When monoclinic NH4N2SO2F5 [P2_1/m, monoclinic] is calculated with r2SCAN+rVV10, the formation energy is -0.92 eV per atom.